DFT (r2SCAN) run on tetragonal Ru2Al3 [No. 139], La diffusing by the vacancy mechanism, substitutional on the Ru site, paired with a Ru vacancy, chemical potentials limited by the elemental phases or spontaneous vacancy formation, competing compounds neglected (remark: this method missed its lab check; diffusion in real samples may be far faster) finished: activation energy for diffusion including vacancy formation in the ruthenium-rich limit = 5.00 eV, activation energy for diffusion including vacancy formation in the aluminum-rich limit = 3.08 eV
PBEsol on r²SCAN geometries run on cubic niobium [No. 229], Li diffusing by the vacancy mechanism, substitutional on the Nb site, paired with V_Nb (remark: the same calculation in r2SCAN missed its lab check on differences between solutes) finished: activation energy of diffusion with equilibrium vacancies = 3.26 eV, activation energy of diffusion at a fixed vacancy concentration = 0.40 eV
DFT (r2SCAN) run on hexagonal tantalum nitride [No. 187], La diffusing by the vacancy mechanism, substitutional on the Ta site, paired with a Ta vacancy, chemical potentials limited by the elemental phases or spontaneous vacancy formation, competing compounds neglected (remark: this method missed its lab check; may not be converged with the cell's size; a structure wasn't relaxed in its final electronic state; diffusion in real samples may be far faster) finished: activation energy for diffusion including vacancy formation in the tantalum-rich limit = 6.06 eV, activation energy for diffusion including vacancy formation in the nitrogen-rich limit = 3.41 eV
optB86b-vdW on r²SCAN geometries run on orthorhombic titanium disilicide [No. 63], Ca diffusing by the vacancy mechanism, replacing silicon, paired with a silicon vacancy, axes a < c < b, rich limits from the pure elements or spontaneous vacancy formation, competing compounds not considered (remark: the same calculation in r2SCAN missed its lab check; diffusion in real samples may be far faster) finished: activation energy for diffusion including vacancy formation in the titanium-rich limit = 0.37 eV, activation energy for diffusion including vacancy formation in the silicon-rich limit = 1.22 eV
DFT (r2SCAN) run on Mo3Si [Pm-3n], Ag migration by the vacancy mechanism, on Mo's site, paired with a vacancy of Mo, rich limits set by the pure elements or spontaneous vacancies, ignoring other compounds (remark: this method missed its lab check; an upper bound; diffusion in real samples may be far faster) finished: activation energy for diffusion including vacancy formation in the molybdenum-rich limit = 4.12 eV, activation energy for diffusion including vacancy formation in the silicon-rich limit = 3.68 eV
DFT (r2SCAN) run on orthorhombic iridium monosilicide [No. 62], Ni diffusing by the vacancy mechanism, at a Si lattice site with a paired Si vacancy, cell axes ordered b < a < c, rich limits bounded by the pure elements or by spontaneously forming vacancies, no competing compounds included (remark: this method missed its lab check; an upper bound; diffusion in real samples may be far faster) finished: activation energy for diffusion including vacancy formation in the iridium-rich limit = 2.49 eV, activation energy for diffusion including vacancy formation in the silicon-rich limit = 3.95 eV
optB86b-vdW on r²SCAN geometries run on MoP [P-6m2], Nb migration by the vacancy mechanism, on Mo's site, paired with a vacancy of Mo, rich limits set by the pure elements or spontaneous vacancies, ignoring other compounds (remark: the same calculation in r2SCAN missed its lab check; a structure wasn't relaxed in its final electronic state; diffusion in real samples may be far faster) finished: activation energy for diffusion including vacancy formation in the molybdenum-rich limit = 6.26 eV, activation energy for diffusion including vacancy formation in the phosphorus-rich limit = 4.89 eV
optB86b-vdW on r²SCAN geometries run on hexagonal titanium diboride [No. 191], Cr diffusing by the vacancy mechanism, substitutional on the Ti site, paired with a Ti vacancy, chemical potentials limited by the elemental phases or spontaneous vacancy formation, competing compounds neglected (remark: the same calculation in r2SCAN missed its lab check; may not be converged with the cell's size; diffusion in real samples may be far faster) finished: activation energy for diffusion including vacancy formation in the titanium-rich limit = 10.50 eV, activation energy for diffusion including vacancy formation in the boron-rich limit = 7.21 eV
PBEsol on r²SCAN geometries run on cubic OsAl [No. 221], Os vacancy diffusion, self-diffusion, element-rich limits from the pure elements or the onset of spontaneous vacancy formation, other compounds neglected (remark: the same calculation in r2SCAN missed its lab check; an upper bound; diffusion in real samples may be far faster) finished: activation energy for diffusion including vacancy formation in the osmium-rich limit = 4.37 eV, activation energy for diffusion including vacancy formation in the aluminum-rich limit = 3.66 eV
optB86b-vdW on r²SCAN geometries run on trigonal divanadium nitride [No. 162], Li diffusing by the vacancy mechanism, substitutional on the V site, paired with a V vacancy, chemical potentials limited by the elemental phases or spontaneous vacancy formation, competing compounds neglected (remark: the same calculation in r2SCAN missed its lab check; a structure wasn't relaxed in its final electronic state; diffusion in real samples may be far faster) finished: activation energy for diffusion including vacancy formation in the vanadium-rich limit = 5.35 eV, activation energy for diffusion including vacancy formation in the nitrogen-rich limit = 3.70 eV
optB86b-vdW on r²SCAN geometries run on cubic trinickel silicide [No. 221], Nb diffusing by the vacancy mechanism, substitutional on the Ni site, paired with a Ni vacancy, chemical potentials limited by the elemental phases or spontaneous vacancy formation, competing compounds neglected (remark: the same calculation in r2SCAN missed its lab check; an upper bound; diffusion in real samples may be far faster) finished: activation energy for diffusion including vacancy formation in the nickel-rich limit = 2.15 eV, activation energy for diffusion including vacancy formation in the silicon-rich limit = 1.55 eV
optB86b-vdW on r²SCAN geometries run on cubic tantalum carbide [No. 225], Sn diffusing by the vacancy mechanism, substitutional on the C site, paired with a C vacancy, chemical potentials limited by the elemental phases or spontaneous vacancy formation, competing compounds neglected (remark: the same calculation in r2SCAN missed its lab check; diffusion in real samples may be far faster) finished: activation energy for diffusion including vacancy formation in the tantalum-rich limit = 3.06 eV, activation energy for diffusion including vacancy formation in the carbon-rich limit = 3.66 eV
optB86b-vdW on r²SCAN geometries run on HfC [Fm-3m], Mo migration by the vacancy mechanism, on Hf's site, paired with a vacancy of Hf, rich limits set by the pure elements or spontaneous vacancies, ignoring other compounds (remark: the same calculation in r2SCAN missed its lab check; a lower path may be missing; diffusion in real samples may be far faster) finished: activation energy for diffusion including vacancy formation in the hafnium-rich limit = 13.34 eV, activation energy for diffusion including vacancy formation in the carbon-rich limit = 11.92 eV
DFT (r2SCAN) run on hexagonal vanadium aluminum carbide [No. 194], Ga diffusing by the vacancy mechanism, substitutional on the Al site, paired with V_Al (remark: this method missed its lab check; diffusion in real samples may be far faster) finished: E_a for diffusion, equilibrium c_v, vs. bulk Al = 3.74 eV
RPBE on r²SCAN geometries run on trigonal tantalum hemicarbide [No. 164], Ir diffusing by the vacancy mechanism, substitutional on the Ta site, paired with a Ta vacancy, chemical potentials limited by the elemental phases or spontaneous vacancy formation, competing compounds neglected (remark: the same calculation in r2SCAN missed its lab check; diffusion in real samples may be far faster) finished: activation energy for diffusion including vacancy formation in the tantalum-rich limit = 7.16 eV, activation energy for diffusion including vacancy formation in the carbon-rich limit = 6.17 eV
RPBE on r²SCAN geometries run on cubic rhodium aluminide [No. 221], Zr diffusing by the vacancy mechanism, substitutional on the Al site, paired with an Al vacancy, chemical potentials limited by the elemental phases or spontaneous vacancy formation, competing compounds neglected (remark: the same calculation in r2SCAN missed its lab check; diffusion in real samples may be far faster) finished: activation energy for diffusion including vacancy formation in the rhodium-rich limit = 2.07 eV, activation energy for diffusion including vacancy formation in the aluminum-rich limit = 3.66 eV
PBEsol on r²SCAN geometries run on Ta2N [P-31m], In migration by the vacancy mechanism, on Ta's site, paired with a vacancy of Ta, rich limits set by the pure elements or spontaneous vacancies, ignoring other compounds (remark: the same calculation in r2SCAN missed its lab check; diffusion in real samples may be far faster) finished: activation energy for diffusion including vacancy formation in the tantalum-rich limit = 6.30 eV, activation energy for diffusion including vacancy formation in the nitrogen-rich limit = 4.72 eV